Computed values

At the PBEsol ΔSCF on r2SCAN+rVV10 geometries level, a C atom (bonded to 3 H and N; one of 8 alike) of intact adsorbed Zr(NMe2)4 on (OH + H)/Si(100)-(2×1) (one pair per dimer, all OH on one side of the row) (coverage 0.85 × 10¹⁴ cm⁻²) (remark: not checked against measurements; at best metastable, as a reacted form is lower) shows a C 1s binding energy shift with respect to C bound to 3 H and one N in gas-phase TDMAZr of -1.44 eV. At the HSE06 ΔSCF on r2SCAN+rVV10 geometries level, a C atom (bonded to 3 H and C; one of 3 alike) of intact adsorbed (2,4-dimethylpentadienyl)(ethylcyclopentadienyl)ruthenium on hydroxylated (-111) face of monoclinic-phase HfO2 bearing 2.3 terminal and 2.3 bridging OH groups per square nanometer (coverage 0.76 × 10¹⁴ cm⁻²) (remark: not checked against measurements) shows a core-level C 1s binding-energy shift (relative to C bonded to 3 H and C in gaseous Ru(EtCp)(dmpd), 1.51 Å from its heavy neighbour) of -0.26 eV.